{"formula": "Ca₂LaCu", "sg": "P4mm, tetragonal", "case": "point defect Au_Cu, on 1 of 8 sublattice sites", "xc": "GGA-PBEsol", "substitution energy [eV]": -1.45}
{"formula": "B2 nickel monoaluminide", "sg": "Pm-3m, cubic", "case": "point defect Rh_Ni, on 1 of 16 sublattice sites", "xc": "GGA-PBEsol", "substitution energy [eV]": -0.66}
{"formula": "Al6Ge5", "sg": "R-3c", "case": "Mo substituting for Al, 1 in 24", "xc": "r2SCAN meta-GGA", "substitution energy [eV]": 2.27}
{"formula": "Y5Ge3O", "sg": "P63/mcm", "case": "Lu substituting for Y (8-fold site), 1 in 20", "xc": "r2SCAN meta-GGA", "substitution energy [eV]": 0.04}
{"formula": "CaLaPt₄In₂", "sg": "P-6m2, hexagonal", "case": "point defect Ag_Pt (next to 3 Ca, 3 In, 1 La and 4 Pt), on 1 of 16 sublattice sites", "xc": "GGA-PBEsol", "remark": "doubtful", "substitution energy [eV]": 0.83}
{"formula": "TaPd", "sg": "P4/nmm, tetragonal", "case": "point defect Be_Pd, on 1 of 16 sublattice sites", "xc": "GGA-PBEsol", "substitution energy [eV]": 1.15}
{"formula": "PbSe2", "sg": "I4/mcm", "case": "S substituting for Se, 1 in 16", "xc": "HSE06 hybrid DFT", "substitution energy [eV]": 0.12}
{"formula": "Ga5AlNP5", "sg": "Pm", "case": "Cd substituting for Ga (site 4 of 5), 1 in 10", "xc": "SOGGA", "remark": "doubtful: it includes the strain energy of another functional's geometry", "substitution energy [eV]": 1.58}
{"formula": "Sr₃Hf₂O₇", "sg": "Ccce, orthorhombic", "case": "point defect P_O (site 2 of 3), on 1 of 14 sublattice sites", "xc": "DFT-LDA", "remark": "doubtful: it includes the strain energy of another functional's geometry", "substitution energy [eV]": 6.69}
{"formula": "RuIrCu₂Al₈", "sg": "P422, tetragonal", "case": "point defect Co_Cu (next to 8 Al and 2 Ru), on 1 of 8 sublattice sites", "xc": "r2SCAN meta-GGA", "substitution energy [eV]": -0.40}
{"formula": "PtSbSe", "sg": "P3m1, trigonal", "case": "point defect As_Sb, on 1 of 9 sublattice sites", "xc": "r2SCAN meta-GGA", "substitution energy [eV]": 0.19}
{"formula": "Al₂Ti₂GeO₉", "sg": "C2/m, monoclinic", "case": "point defect S_O (site 3 of 7), on 1 of 18 sublattice sites", "xc": "DFT-LDA", "remark": "doubtful: it includes the strain energy of another functional's geometry", "substitution energy [eV]": 3.49}
{"formula": "Mg₂SiO₄ (dimagnesium silicate)", "sg": "Cmc2₁, orthorhombic", "case": "point defect Zr_Mg (4-fold site), on 1 of 12 sublattice sites", "xc": "DFT-LDA", "remark": "doubtful: it includes the strain energy of another functional's geometry", "substitution energy [eV]": 3.74}
{"formula": "Au₁₀Zn₂Bi", "sg": "P-1, triclinic", "case": "point defect Ga_Zn (site 1 of 2), on 1 of 4 sublattice sites", "xc": "HSE06 hybrid DFT", "substitution energy [eV]": 0.03}
{"formula": "LaAg₈Te₆", "sg": "R-3, rhombohedral", "case": "point defect Au_Ag (7-fold site), on 1 of 16 sublattice sites", "xc": "r2SCAN meta-GGA", "substitution energy [eV]": 0.14}
{"formula": "C", "sg": "Fd-3m", "case": "Ni substituting for C, 1 in 54", "xc": "GGA-PBEsol", "remark": "doubtful", "substitution energy [eV]": 7.36}
{"formula": "Ni3Ti-type TiPd₃", "case": "point defect Sb_Ti (site 2 of 2), on 1 of 12 sublattice sites", "xc": "GGA-PBEsol", "substitution energy [eV]": 1.24}
{"formula": "BeHgGeSe₄", "sg": "I-4, tetragonal", "case": "point defect Al_Ge, on 1 of 5 sublattice sites", "xc": "r2SCAN+D3(BJ)", "remark": "doubtful: it includes the strain energy of another functional's geometry", "substitution energy [eV]": -0.60}
{"formula": "YRh₂NiSi₂", "sg": "Imma, orthorhombic", "case": "point defect Pt_Ni, on 1 of 6 sublattice sites", "xc": "r2SCAN meta-GGA", "substitution energy [eV]": -0.48}
{"formula": "Ga2Al2PAs3", "sg": "Fmm2", "case": "Si substituting for As (site 1 of 2), 1 in 12", "xc": "TM", "remark": "doubtful: it includes the strain energy of another functional's geometry", "substitution energy [eV]": 1.89}
{"formula": "Sr₂InSn", "sg": "P2₁/m, monoclinic", "case": "point defect Hf_Sr (next to 4 In and 3 Sn), on 1 of 16 sublattice sites", "xc": "SevenNet-l3i5 (machine-learned potential)", "substitution energy [eV]": 1.84}
{"formula": "HgP₂", "sg": "P4₃2₁2, tetragonal", "case": "point defect Sb_P (next to 2 P), on 1 of 32 sublattice sites", "xc": "GGA-PBEsol", "substitution energy [eV]": 0.64}
{"formula": "SnSi₆CGe₆", "sg": "Cm, monoclinic", "case": "point defect As_Ge (site 6 of 6), on 1 of 18 sublattice sites", "xc": "HSE06 hybrid DFT", "substitution energy [eV]": -0.22}
{"formula": "Pt2Ge", "sg": "P31m", "case": "W substituting for Pt (11-fold site), 1 in 18", "xc": "optB88-vdW", "remark": "doubtful: it includes the strain energy of another functional's geometry", "substitution energy [eV]": 1.75}